At the hybrid DFT (HSE06) level, Ba2PbWO6 (C2/m) shows a formation energy of -2.3 eV/atom.

According to DFT-PBE, CsNaCl2 (R-3m) has a magnetic moment of 0.0 μB/atom.

At the r²SCAN+rVV10 level, TlCuCdTe2 (I-4m2) shows a density of 7.57 g/cm³ and a cohesive energy of 2.82 eV/atom.

According to r²SCAN+rVV10, U3BiN (Pm-3m) has a largest atomic moment of 2.24 μB, a magnetisation of 1.05 T, a size of the spin polarisation at Fermi level of 43 % and a lead of parallel spins over the best other order of 49 meV per magnetic atom.

At the DFT (r2SCAN) level, HfCoH6 (C2/m) shows a formation energy of -0.1 eV/atom.

At the DFT (r2SCAN) level, Li3Rh2H9 (P-3m1) shows a volume of 8 Å³/atom.

At the hybrid DFT (HSE06) level, Rb2P3 (Fmmm) shows a calculated least direct gap of 1.35 eV.

At the r²SCAN+rVV10 level, potassium cyanide (KCN) (I4mm) shows a magnetic moment of 0.0 μB/atom.

According to DFT (r2SCAN), AgOsF6 (R-3) has a magnetic moment of 0.0 μB/atom.

At the r²SCAN+rVV10 level, the (001) surface of YTeCl (Pmmn) shows a surface energy of 0.1 J/m2.

According to DFT (r2SCAN), LuYZr2N4 (P4/mmm) has a bulk modulus of 220 GPa.

According to r²SCAN+rVV10, Rb6O(O2)2 (R-3) has a magnetic moment of 0.0 μB/atom.